Simulation summary

With r2SCAN meta-GGA, we obtain for hexagonal VWPd₆ (P6̄m2) an EFG tensor eigenvalue Vzz for V of 1.24 ×10²¹ V/m², a (Vxx − Vyy)/Vzz at the V site of 0.00, an unsigned quadrupole coupling constant (QCC) of V of 1.55 MHz, a maximum vanadium nuclear quadrupole resonance (NQR) frequency of 0.333 MHz, an EFG tensor eigenvalue Vzz for W of -17.3 ×10²¹ V/m² and a (Vxx − Vyy)/Vzz at the W site of 0.00.
With r2SCAN+rVV10 shifted to the HSE06 gap, we obtain for RbNbBr6 (F-43m) a direct absorption coefficient at 589 nm of 0.00 per μm and an ideal solar conversion efficiency of a 0.5 micron thick PV cell without phonon-assisted absorption of 15.0 %.
With r2SCAN meta-GGA, we obtain for tetragonal SrCuO₂ an average volume of strontium atoms by Bader partitioning of 15.4 Å^3, an average volume of copper atoms by Bader partitioning of 12.0 Å^3 and an average volume of oxygen atoms by Bader partitioning of 12.6 Å^3.
Calculations on ScAgAl2 (P4/mmm) with r2SCAN meta-GGA yield a nearest-neighbour bond length d(Ag–Al) of 2.92 Å and a nearest-neighbour bond length d(Sc–Al) of 2.92 Å.
Calculations on La6Bi2AsTe3 (C2/m) with r2SCAN+rVV10 yield a formation energy per atom of -1.69 eV per atom.
With r2SCAN+rVV10 shifted to the HSE06 gap, we obtain for tetragonal MnFeTe₂ (P4̄m2) a refractive index in the long-wavelength limit of 2.96, an ε∞ of 8.75, a refractive index at 589 nm of 3.71, a birefringence Δn at long wavelengths of 0.416, a Δn at 589 nm of 1.325 and an optical absorption edge at 1 μm⁻¹ (direct transitions only) of 2.02 eV.
Calculations on orthorhombic Sc₆Co₂Au (Immm) with r2SCAN meta-GGA yield a DOS at the Fermi level of 0.84 per eV per atom.
With r2SCAN+U, we obtain for orthorhombic ZnCr₂PaO₈ (F222) a distance to the convex hull of 181 meV atom⁻¹, a ρ of 5.87 g/cm3 and a formation energy E_f calculated with spin–orbit coupling (SOC) of -2.339 eV per atom.